{"formula": "bare α-quartz SiO2(0001), closed by siloxane bridges", "case": "etch step (*O)4Si + H2O(g) → (*O)3Si(OH) + *OH (H2O breaking the Si-O back bond), 1.44 nm² cell", "xc": "r2SCAN+rVV10", "remark": "charges from the smooth valence density", "total Bader charge Q of the gas-derived atoms in the adsorbed-product structure [e]": -0.13}
{"formula": "clean (100) facet of MgO", "case": "etch step CH2F2(g) → CH2F (on 1 Mg and 1 O) + F (on 1 Mg) (CH2F2 breaking its C-F bond), 1.41 nm² cell", "xc": "r2SCAN+rVV10", "remark": "charges from the smooth valence density", "overall Bader (AIM) charge on the atoms of gas-phase origin at the TS geometry [e]": -0.32, "total Bader charge Q of the gas-derived atoms in the adsorbed-product structure [e]": -0.38}
{"formula": "bare β-Si3N4(10-10)", "case": "etch step HF(g) → F (on 1 Si) + H (on 1 N), with the surface's N-Si parted (HF splitting its H-F bond, starting over Si and N), 1.32 nm² cell", "xc": "r2SCAN+rVV10", "remark": "charges from the smooth valence density", "overall Bader (AIM) charge on the atoms of gas-phase origin at the TS geometry [e]": -0.08}
{"formula": "adsorbate-free amorphous InGaZnO4", "case": "reaction SiH2Cl2 → SiH2Cl* + Cl* (dissociative adsorption), 1.16 nm² cell", "xc": "r2SCAN+rVV10", "remark": "one patch of a glass that a learned potential made; charges from the smooth valence density", "total Bader charge of the atoms that came from the gas (with the products adsorbed) [e]": 0.24}
{"formula": "bare WZ ZnO (10-10) surface", "case": "etch step CH3Cl(g) → CH3 (on 1 O) + Cl (on 2 Zn) (CH3Cl breaking its C-Cl bond), 1.34 nm² cell", "xc": "r2SCAN+rVV10", "remark": "charges from the smooth valence density", "overall Bader (AIM) charge on the atoms of gas-phase origin at the TS geometry [e]": -0.07, "total Bader charge Q of the gas-derived atoms in the adsorbed-product structure [e]": -0.08}
{"formula": "clean (111) facet of Cu2O", "case": "etch step HBr(g) → Br (on 1 Cu) + H (on 1 O) (HBr splitting its H-Br bond, starting over Cu and O), 1.24 nm² cell", "xc": "r2SCAN+rVV10", "remark": "the surface is metastable, as it has a lower form; charges from the smooth valence density", "total Bader charge Q of the gas-derived atoms in the adsorbed-product structure [e]": 0.15}
{"formula": "clean TiO2 anatase (101)", "case": "etch step CH2F2(g) → CH2F (on 1 O and 1 Ti) + F (on 1 Ti) (CH2F2 breaking its C-F bond), 1.16 nm² cell", "xc": "r2SCAN+rVV10", "remark": "charges from the smooth valence density", "overall Bader (AIM) charge on the atoms of gas-phase origin at the TS geometry [e]": -0.01, "total Bader charge Q of the gas-derived atoms in the adsorbed-product structure [e]": -0.02}
{"formula": "4H-SiC(0001) surface with each topmost Si atom capped by one OH", "case": "etch step (*C)3Si(OH) + H2O(g) → (*C)2Si(OH)2 + *CH (H2O breaking the Si-C back bond), 0.98 nm² cell", "xc": "r2SCAN+rVV10", "remark": "on the hexagonally stacked one of this polytype's two terraces; charges from the smooth valence density", "total Bader charge Q of the gas-derived atoms in the adsorbed-product structure [e]": -0.89}
{"formula": "fluorinated α-Al2O3(1-102), with 8.2 terminal F and 8.2 bridging F per nm²", "case": "etch step *AlF3 + HF(g) → *AlF3-F + H (on 1 O) (HF splitting its H-F bond), 1.22 nm² cell", "xc": "r2SCAN+rVV10", "remark": "the saddle covers only a later part of the step; the surface is metastable, as it has a lower form; charges from the smooth valence density", "overall Bader (AIM) charge on the atoms of gas-phase origin at the TS geometry [e]": -0.07}
{"formula": "monolayer MoS2, with one top S in 16 missing", "case": "etch step Cl2(g) → Cl (held as an anion, near the surface but with no covalent bond to it) + Cl (on 3 Mo) (Cl2 breaking its Cl-Cl bond), 1.40 nm² cell", "xc": "r2SCAN+rVV10", "remark": "charges from the smooth valence density", "total Bader charge Q of the gas-derived atoms in the adsorbed-product structure [e]": -1.02}
{"formula": "monolayer h-BN", "case": "reaction HfCl4 → HfCl3* + Cl* (dissociative adsorption), 1.35 nm² cell", "xc": "r2SCAN+rVV10", "remark": "the saddle may be that of another motion; charges from the smooth valence density", "total Bader charge of the atoms that came from the gas (at the transition state) [e]": -0.07}
{"formula": "bare (110) face of InP", "case": "reaction H2S(g) → SH* + H* (dissociative adsorption; SH goes to the In atom and H to the P atom) at two bonded surface atoms (bare In and bare P), 1.47 nm² cell", "xc": "r2SCAN+rVV10", "remark": "charges from the smooth valence density", "total Bader charge of the atoms that came from the gas (at the transition state) [e]": -0.24, "total Bader charge of the atoms that came from the gas (with the products adsorbed) [e]": -0.90}